First-principles data

LiSc (P4/mmm)
functional: GGA-PBEsol
density of states within about 0.4 eV of the Fermi level: 1.238 states/eV per atom

LaAuSn (P63mc), Li substituting for Au, under +1.2% of biaxial strain in the (0001) plane, 25% Li
functional: r²SCAN
density of states within about 0.4 eV of the Fermi level: 0.179 states/eV per atom

Sn3Si3C2Ge4 (Pmm2)
functional: GGA-PBEsol
density of states within about 0.4 eV of the Fermi level: 0.155 states/eV per atom

Mg5In (P-62m)
functional: GGA-PBE
density of states within about 0.4 eV of the Fermi level: 0.386 states/eV per atom

Pt2Al3 (P-3m1), Sn incorporated on the Al sublattice (11-fold site), under -0.8% of biaxial strain in the (0001) plane, 1 in 27
functional: GGA-PBEsol
density of states within about 0.4 eV of the Fermi level: 0.178 states/eV per atom

CaNiZnP2 (I-4m2), Fe incorporated on the Ni sublattice, 1 in 5
functional: r²SCAN
density of states within about 0.4 eV of the Fermi level: 0.366 states/eV per atom
spin polarisation near the Fermi level: 8.42 %
net spin moment of the cell: 2.155 μB
largest spin moment on one atom: 2.228 μB

Pt3CuAl8 (Cmmm), Ga substituting for Al (next to 4 Pt), 1 in 16
functional: optB88-vdW
density of states within about 0.4 eV of the Fermi level: 0.366 states/eV per atom

TiCoNiSi3 (R3m), Sc substituting for Ti, under -1% of biaxial strain in the (0001) plane (on the ordered crystal's own axes), 1 in 4
functional: GGA-PBE
density of states within about 0.4 eV of the Fermi level: 0.446 states/eV per atom

Sc2CuAg (Fm-3m)
functional: AM05
density of states within about 0.4 eV of the Fermi level: 0.903 states/eV per atom
highest zone-centre vibration of the computed cell: 224.2 cm⁻¹
energy of mixing from ScAg and ScCu in the Pm-3m structure: 23.34 meV/atom

WVS4 (P-6m2), Br incorporated on the S sublattice (next to 3 V), 6.25% Br
functional: PBE+D3(BJ)
density of states within about 0.4 eV of the Fermi level: 0.317 states/eV per atom
net spin moment of the cell: 0.001 μB
largest spin moment on one atom: 0.000 μB

Ge-IV, substitutional Sb atom, 12.5% Sb
functional: GGA-PBEsol
density of states within about 0.4 eV of the Fermi level: 0.348 states/eV per atom

InH2F (P4/mmm), Cd incorporated on the In sublattice, 1 in 8
functional: GGA-PBE
density of states within about 0.4 eV of the Fermi level: 0.067 states/eV per atom

CsCl-type MnHg, neutral Hg antisite on the Mn site, 32-atom cell
functional: r²SCAN
density of states within about 0.4 eV of the Fermi level: 0.467 states/eV per atom
spin polarisation near the Fermi level: 3.47 %
net spin moment of the cell: 4.312 μB
largest spin moment on one atom: 4.219 μB

NbWMo2Se8 (Pmm2)
functional: r2SCAN+D3(BJ)
density of states within about 0.4 eV of the Fermi level: 0.255 states/eV per atom

NbWS4 (P-6m2), Sc incorporated on the Nb sublattice, 1 in 4
functional: PBE+rVV10L
remark: doubtful: the average over energy may be far from the value at the Fermi level itself, and can even change the other way
density of states within about 0.4 eV of the Fermi level: 0.278 states/eV per atom

Sn3SiGe4 (P-43m), Ga incorporated on the Si sublattice, 1 in 4
functional: PBE+D3(BJ)
remark: doubtful
density of states within about 0.4 eV of the Fermi level: 0.121 states/eV per atom

WHf2MoSe8 (Pmm2)
functional: rev-vdW-DF2
density of states within about 0.4 eV of the Fermi level: 0.540 states/eV per atom
energy of mixing from WMo3Se8 and WHf3Se8 in the Pmm2 structure: 51.51 meV/atom

Sb2AsS2 (C2/m)
functional: GGA-PBEsol
density of states within about 0.4 eV of the Fermi level: 0.053 states/eV per atom

Ta2Sn2Se7S, 2D form
functional: WC
density of states within about 0.4 eV of the Fermi level: 0.343 states/eV per atom
energy of mixing from TaSnS4 and TaSnSe4 as such sheets: -4.330 meV/atom

WC (Immm), under -1.5% of biaxial strain in the (110) plane
functional: r²SCAN
density of states within about 0.4 eV of the Fermi level: 0.482 states/eV per atom

Ga4N3P (P3m1), Zn incorporated on the Ga sublattice (site 2 of 4), 1 in 16
functional: DFT-LDA
density of states within about 0.4 eV of the Fermi level: 0.053 states/eV per atom

TaW2ZrS8 (Pmm2)
functional: r2SCAN+rVV10
density of states within about 0.4 eV of the Fermi level: 0.392 states/eV per atom

fluorite-type CoSi2 (Fm-3m), Zn substituting for Co, 1 in 8
functional: r²SCAN
density of states within about 0.4 eV of the Fermi level: 0.234 states/eV per atom

Ni3Fe (Cmmm)
functional: DFT-LDA
density of states within about 0.4 eV of the Fermi level: 1.183 states/eV per atom
spin polarisation near the Fermi level: -49.79 %
largest spin moment on one atom: 2.520 μB
lab value: Ni3Fe (Cu3Au type (L1_2), Pm-3m): ordered moment 2.97 μB (for Fe, 298 K, neutron diffraction and magnetization)

GaAlNP (Pmm2), neutral Ga vacancy, 32-atom cell
functional: GGA-PBE
remark: doubtful
density of states within about 0.4 eV of the Fermi level: 0.159 states/eV per atom

HfMoCN (P3m1), P incorporated on the N sublattice, 1 in 9
functional: r²SCAN
density of states within about 0.4 eV of the Fermi level: 0.360 states/eV per atom

Zr2InC MAX phase (P63/mmc), neutral B interstitial, 32-atom cell
functional: GGA-PBEsol
density of states within about 0.4 eV of the Fermi level: 0.341 states/eV per atom

WMoTe4 (Pmn2_1)
functional: r²SCAN
density of states within about 0.4 eV of the Fermi level: 0.282 states/eV per atom

CSi3 (P3m1), B incorporated on the Si sublattice (site 6 of 6), 1 in 24
functional: GGA-PBE
remark: doubtful: the average over energy may be far from the value at the Fermi level itself, and can even change the other way
density of states within about 0.4 eV of the Fermi level: 0.137 states/eV per atom

Nb3Sb (P4_2/mmc), neutral Nb antisite on the Sb site, under -2.4% of biaxial strain in the (001) plane, 32-atom cell
functional: DFT-LDA
density of states within about 0.4 eV of the Fermi level: 0.645 states/eV per atom

HfZr2TiN4 (R3m), neutral Ti vacancy, 32-atom cell
functional: GGA-PBE
density of states within about 0.4 eV of the Fermi level: 0.293 states/eV per atom

TaWSi4 (Cmmm), neutral W vacancy, 36-atom cell
functional: RPBE
density of states within about 0.4 eV of the Fermi level: 0.336 states/eV per atom